Simulation summary

| Formula | Symmetry | Theory | Result |
|---|---|---|---|
| FeNiPd4 | Cmmm | r2SCAN with spin–orbit coupling | orbital moments (spins along c, Fe) 0.055 μB; orbital moments (spins along a, Fe) 0.055 μB |
| YHfFe10 | Pmmm | r2SCAN with spin–orbit coupling | orbital moments (spins along c, Y) -0.006 μB; orbital moments (spins along c, Hf) -0.055 μB; orbital moments (spins along b, Y) -0.005 μB; orbital moments (spins along b, Hf) -0.056 μB |